compound, space group, case, functional, remark, result, lab value
Hg2SSe, P-4m2, "neutral selenium vacancy (V_Se), periodic cell with 32 atoms", LDA, -, calculated largest energy gap near the Fermi level 0.380 eV; calculated energy gap between occupied and unoccupied states 0.380 eV, -
NiSb2, Pnnm, "neutral Sb interstitial, 24-atom cell", PBE, -, electronic DOS in a window of about ±0.4 eV centered on the Fermi energy 0.474 states/eV per atom, -
lithium borocarbide, P6_3/mmc, "(11-20) slab, 6.9 Å thick film", PBEsol, doubtful: it includes the strain energy of another functional's geometry, surface energy per unit area 3.2 J/m^2, -
Pb3SSeTe, P3m1, -, MACE-MPA-0 (machine-learned potential), -, average volume per atom 31 Å³ per atom, -
Sc2InAlN4, P3m1, "neutral aluminum vacancy (V_Al), periodic cell with 32 atoms", PBEsol, -, total spin moment per cell 0.999 μB; highest spin moment of any atom 0.363 μB, -
Nb4S5Se3, P3m1, "Cl substituting for S (site 4 of 5), 20% Cl", r2SCAN, "doubtful: the average over energy may be far from the value at the Fermi level itself, and can even change the other way", electronic DOS in a window of about ±0.4 eV centered on the Fermi energy 0.522 states/eV per atom, -
TiInO3, R3c, -, PBEsol, doubtful: the cell and its end members may not have kept one structure, mixing energy relative to In2O3 and Ti2O3 in the R-3c structure 84.36 meV per atom, -
HfTiN2Cl2, Pmm2, -, MACE-MPA-0 (machine-learned potential), doubtful: it includes the strain energy of another functional's geometry, heat of formation -1.8 eV per atom, -
Co4Cu, Immm, "(001) slab, 12.2 Å thick film", LDA, -, surface energy per unit area 3.2 J/m^2, -
Ga2SeS, P-6m2, "arsenic on the selenium site (As_Se), 1 of 8 replaced", PBE+D3(BJ), -, substitution energy E_sub 1.7 eV, -
Au2InGa2, -, "slab model of the (0001) surface, ≈13-Å-thick layer with the outermost Ga substituted by Sn, indices in the ordered crystal's lattice basis", PBEsol, -, work function 4.2 eV, -
Cr3Se4, C2/m, "(001) surface, 16.8 Å film", PBEsol, -, work function 4.8 eV, -
GST, Cm, "(010) slab, 6.1 Å thick film", PET-MAD-S 1.6 (machine-learned potential), -, surface energy per unit area 0.1 J/m^2, -
orthorhombic tridymite (silica), C222_1, "(110) slab, 4.4 Å thick film", HSE06@PBE, -, calculated band gap Eg 7.2 eV, "bulk SiO2 (quartz, P3121): band gap = 9.0 eV (approximate)"
rock-salt PbSe, Fm-3m, "(001) surface, 12.2 Å film", HSE06@PBE, -, calculated smallest valence-to-conduction band gap at the same k-point 1.247 eV, "bulk PbSe (rocksalt, Fm-3m): smallest direct gap = 0.29 eV (300 K, direct)"
rock salt tin telluride, Fm-3m, "(110) slab, 4.5 Å thick film", LDA, doubtful: it includes the strain energy of another functional's geometry, surface energy per unit area 0.3 J/m^2, -